DFT results

Task: estimate the r2SCAN meta-GGA result for SrSc(BO3)2 [R-3].
Answer: states at the Fermi level per eV per atom of its element (Sr 4d) 0.063, states at the Fermi level per eV per atom of its element (Sc 3d) 0.14, states at the Fermi level per eV per atom of its element (B 2p) 0.010 and states at the Fermi level per eV per atom of its element (O 2p) 0.90

Task: estimate the r2SCAN meta-GGA result for HfZr3Pd12 [P4/mmm].
Answer: permittivity at 633 nm (ε1) 33 and permittivity at 633 nm (ε2) 34

Q: What does r2SCAN meta-GGA give for Na4HoSc3Se8 [R-3m]?
A: The distance to the next valence band is 0.00 eV.

Task: estimate the r2SCAN meta-GGA result for LaNiRu [Imma].
Answer: elastic constant (C44) 46.0 GPa, elastic constant (C55) 35.4 GPa and elastic constant (C66) 25.0 GPa

Q: What does HSE06 hybrid DFT give for DyFe3(BO3)4 [P3_121] (remark: 4f moments left out)?
A: The sizes of the largest moments within atomic spheres (Fe) is 4.08 μB.
Measurements on it find an ordered moment of 4.5 μB (P3_121, for Fe, 1.5 K, neutron diffraction).

Task: estimate the r2SCAN meta-GGA result for La8Zn2Sn [C2/m].
Answer: elastic constant (C46) 0.2 GPa

Task: estimate the r2SCAN+rVV10 result for BiIn2Se4 [I4/m].
Answer: sizes of spin moments (with spin-orbit coupling, Bi) 0.34 μB

Task: estimate the r2SCAN shifted to the HSE06 gap result for cesium heptafluorotungstate(VI) [Pa-3].
Answer: onset of direct absorption at 10 per μm 7.10 eV, direct absorption at 589 nm 0.00 per μm and efficiency of an ideal solar cell 0.5 μm thick by direct absorption 0.0 %

Task: estimate the r2SCAN+rVV10 result for C4H8AgN3S [P2_1/m].
Answer: energy of formation -0.1 eV/atom

Task: estimate the r2SCAN meta-GGA result for LaGd2Mg3CdIn2 [Amm2].
Answer: states at the Fermi level per eV per atom of its element (In 5p) 0.47

Task: estimate the r2SCAN+U+rVV10 result for Ce2NiF10·8H2O [P21/c].
Answer: Curie temperature 0.14 K, mean field temperature 0.31 K, Curie Weiss temperature 0.31 K and magnon bandwidth 0.14 meV

Q: What does r2SCAN meta-GGA give for Pt5Au [C2/m]?
A: The energy of formation is 0.0 eV/atom.